Computed values

Compound  Symmetry  System  Functional  Remark  Result
Al6Ru2Nb  Fmmm  -  DFT (r2SCAN)  -  DOS within ~0.2 eV of E_F 0.378 states/eV per atom; degree of spin polarisation around E_F -1.62 %; largest on-site spin moment 1.147 Bohr magnetons
Ge4SeTe3  Pm  -  rev-vdW-DF2  -  cell volume per atom 26.7 A^3/atom
PbSnZn2Se4  R3m  -  SevenNet-l3i5 (machine-learned potential)  doubtful: this method may have relaxed the cell to another structure than the given one  cell volume per atom 26.6 A^3/atom
CdCN2  R-3m  under biaxial strain of -2.4% in the (0001) plane  vdW-DF-cx  -  calculated E_gap 2.11 eV